Simulation summary

α-cristobalite SiO2(101) with 4.9 single silanols per nm², reaction O-SiMe3* + Sn(NMe2)4 → O-Sn(NMe2)3* + SiMe3(NMe2) (inhibitor's displacement; following O-H* + SiMe3(NMe2) → O-SiMe3* + HNMe2; the grafted Si is bonded to one O of the surface), 1.63 nm² cell
functional: RPBE//r2SCAN+rVV10
remark: not checked against measurements; a lower path may exist
activation barrier (from the adsorbed state): 3.31 eV
transition-state energy (relative to the separated reactants): 3.46 eV
reverse barrier (from the adsorbed products): 1.16 eV

otherwise H-terminated Si(110), reaction Si2Cl6(g) → Si2Cl5* + Cl* (dissociative adsorption) at two bonded surface atoms (bare Si and bare Si), simulation cell of area 1.25 nm²
functional: r2SCAN+rVV10
remark: this method missed its lab check on barriers
activation barrier (from the adsorbed state): 0.28 eV
transition-state energy (relative to the separated reactants): -0.14 eV
reverse barrier: 2.12 eV
overall barrier (largest rise from any state to a later one): 0.28 eV